Calculated properties

IGZO (space group P2/m), gallium-site vacancy neighboring a tin substitutional on gallium, Ga and Zn ordered in rows, charge -1, spin 1/2, about C1 symmetry, nucleus: In with 6 O at 2.09 to 2.25 Å, 4.81 Å from the atom with the most spin; r2SCAN on HSE06 geometries (remark: this charge is never the stable one); quadrupole coupling eQVzz/h of ¹¹⁵In: 186 MHz; net spin on the atom (in its Voronoi cell): 0.000 electrons
bixbyite In2O3 (space group Ia-3), Ti on In's site next to a vacancy of In, charge -1, spin 1/2, on the In site with 6 O at a mean 2.18 Å and the In site with 6 O at a mean 2.19 Å, about C1 symmetry, nucleus: In with 6 O at 2.16 to 2.20 Å, 2.2 Å from the atom with the most spin; HSE06 (remark: this charge is never the stable one); quadrupole coupling eQVzz/h of ¹¹⁵In: 170 MHz; field-gradient asymmetry η: 0.14; net spin on the atom (in its Voronoi cell): -0.006 electrons; net s spin on the atom (in its PAW sphere): -0.006 electrons; net p spin on the atom (in its PAW sphere): -0.006 electrons; net d spin on the atom (in its PAW sphere): 0.003 electrons